At the r2SCAN on HSE06 geometries level, Al on Zr's site next to a vacancy of O in HfZrO4 (Pc) (polar orthorhombic phase, Hf and Zr in alternate (001) planes, charge 0, spin 1/2, on the O site with 2 Hf and 2 Zr at a mean 2.19 Å, about C1 symmetry, nucleus: Zr with 6 O at 2.04 to 2.24 Å, with the most spin) shows a net spin on the atom (in its Voronoi cell) of 0.346 electrons.
According to r2SCAN+rVV10, one Xe atom in hydrogenated amorphous silicon, with 10% H (modelled as H12Si108) (at one cell's lowest site, centred 2.13 Å from the nearest atom of the undisturbed glass, closest contact Xe to H 2.62 Å, at rest) (remark: a learned potential made the glass) has a Bader charge of Xe of 0.01 e, a largest displacement of an atom of the glass of 0.49 Å and a strain energy of the glass of 0.29 eV.
At the DFT-r2SCAN level, an Ag atom inserted into amorphous HfO2 (charge state +2, averaged over the lowest-energy site in each cell) (remark: this method missed its lab check; a learned potential made the glass; charge or spin leaves the guest in some cells) shows a distance from Ag to its nearest atom of 2.07 Å.
According to r2SCAN ΔSCF, the Mg–B complex (Mg_C–B_C) in diamond (carbon) (charge -1, atom: Mg with 12 C at 1.86 to 2.58 Å and 1 B at 1.90 Å, part of the defect) (remark: such values missed their lab check, which had only other elements; one k-point can split like atoms by about 0.3 eV; the frozen core may make Mg's shifts 10 to 20% too large) has a core-level Mg 2p binding-energy shift (relative to Mg on C's site at charge -2) of 2.50 eV, an initial-state part of the Mg 2p shift (relative to Mg on C's site at charge -2) of 2.40 eV and a final-state (screening) part of the Mg 2p shift (relative to Mg on C's site at charge -2) of 0.10 eV.